First-principles data

## tetragonal SrPdSe (No. 109)
GGA-PBEsol results
density of states N(E) averaged over approximately E_F ± 0.2 eV: 0.076 states/eV per atom

## tetragonal NbCo2Al5 (No. 139)
vdW-DF2 results
density of states N(E) averaged over approximately E_F ± 0.2 eV: 0.175 states/eV per atom

## monoclinic Ta5Au (No. 12)
GGA-PBEsol results
density of states N(E) averaged over approximately E_F ± 0.2 eV: 0.791 states/eV per atom

## tetragonal UAsTe (No. 129), +1.5% (001) biaxial strain
MS0 results
density of states N(E) averaged over approximately E_F ± 0.2 eV: 1.069 states/eV per atom
spin polarisation of the electronic states near the Fermi level: 83.46 %
highest spin moment of any atom: 2.374 μ_B
energy relative to the unstrained structure: 3.969 meV atom⁻¹
mean biaxial stress (tension positive): 1.620 GPa
experiment: unstrained UAsTe (UGeTe type, I4/mmm): ordered moment = 1.6 μB (for U)

## tetragonal Sc3IrZn2 (No. 123)
DFT-LDA results
density of states N(E) averaged over approximately E_F ± 0.2 eV: 0.721 states/eV per atom

## monoclinic KOsOCl4 (No. 12), uniaxial strain ε = -0.8% along [010]
rev-vdW-DF2 results
density of states N(E) averaged over approximately E_F ± 0.2 eV: 0.663 states/eV per atom
spin polarisation of the electronic states near the Fermi level: -48.80 %
highest spin moment of any atom: 0.516 μ_B
energy relative to the unstrained structure: 1.141 meV atom⁻¹
uniaxial tensile stress (negative in compression): -1.920 GPa

## orthorhombic TiMo7 (No. 65), -3% (100) biaxial strain
r²SCAN results
density of states N(E) averaged over approximately E_F ± 0.2 eV: 0.656 states/eV per atom
energy relative to the unstrained structure: 45.05 meV atom⁻¹
mean biaxial stress (tension positive): -15.41 GPa

## SrPd5Ga2 (Immm), -1.2% biaxial strain in the (100) plane
r²SCAN+D3(BJ) results
density of states N(E) averaged over approximately E_F ± 0.2 eV: 0.277 states/eV per atom

## tetragonal EuIrPb (No. 129), under an applied pressure of 4 GPa
DFT-LDA results
density of states N(E) averaged over approximately E_F ± 0.2 eV: 1.769 states/eV per atom
spin polarisation of the electronic states near the Fermi level: 65.94 %
highest spin moment of any atom: 6.601 μ_B

## rhombohedral Bi3S4 (No. 166), +1.6% (0001) biaxial strain
r²SCAN+rVV10+SOC results
density of states N(E) averaged over approximately E_F ± 0.2 eV: 0.334 states/eV per atom

## orthorhombic Ba2ZnAl (No. 44)
r²SCAN+SOC results
remark: doubtful
density of states N(E) averaged over approximately E_F ± 0.2 eV: 0.716 states/eV per atom

## orthorhombic Ag5Al4 (No. 71), +2.4% (010) biaxial strain
HSE results
density of states N(E) averaged over approximately E_F ± 0.2 eV: 0.293 states/eV per atom